Computed values

Calculations on SrAl2Po4 in I422, tetragonal with PET-MAD-S 1.6 (machine-learned potential) yield an elastic constant C44 of 17.57 GPa, an isotropic Poisson ratio (VRH) of 0.265, a longitudinal sound velocity vl (polycrystalline) of 2.581 km s⁻¹, a polycrystalline transverse sound velocity of 1.459 km s⁻¹ and a Debye temperature ΘD from the average sound velocity of 145.9 K.
With PET-MAD-S 1.6 (machine-learned potential), we obtain for HgInAt4 in I-4, tetragonal (remark: doubtful: it relaxed to a cell whose proportions differ from the given one's by over 8%) an elastic constant C44 of 5.47 GPa, an isotropic Poisson ratio (VRH) of 0.388, a longitudinal sound velocity vl (polycrystalline) of 1.332 km s⁻¹, a polycrystalline transverse sound velocity of 0.570 km s⁻¹ and a Debye temperature ΘD from the average sound velocity of 53.89 K.
Calculations on LaRhAsO in P4/nmm with MACE-MPA-0 (machine-learned potential) yield an elastic constant C44 of 36.94 GPa, an isotropic Poisson ratio (VRH) of 0.310, a longitudinal sound velocity vl (polycrystalline) of 4.465 km s⁻¹, a polycrystalline transverse sound velocity of 2.344 km s⁻¹ and a Debye temperature ΘD from the average sound velocity of 297.6 K.
Calculations on MgHgZn3Se5 in R3m, rhombohedral with PET-MAD-S 1.6 (machine-learned potential) yield an elastic constant C44 of 19.63 GPa, an isotropic Poisson ratio (VRH) of 0.316, a longitudinal sound velocity vl (polycrystalline) of 3.914 km s⁻¹, a polycrystalline transverse sound velocity of 2.028 km s⁻¹ and a Debye temperature ΘD from the average sound velocity of 231.9 K.